Simulation summary

[LAK on r2SCAN geometries] amorphous InGaZnO4 (cooled at 3 K/ps), O atom (bonded to 2 In, 1 Ga and 1 Zn; to 1 In, 1 Ga and 1 Zn without the defect; 3.32 Å from the defect) at an O vacancy holding one H (charge -1; as H on metal; the missing O was bonded to 2 In and 1 Zn; nearest metals Zn at 1.4 Å, Ga at 1.5 Å, In at 2.4 Å, Zn at 2.9 Å and Zn at 3.5 Å) (remark: such values missed their lab check; a learned potential made the glass; metals trap two of the electrons, and in HSE06 such forms are almost never as stable as charge +1; the sign means little, as η is near 1): ¹⁷O C_Q = 2.10 MHz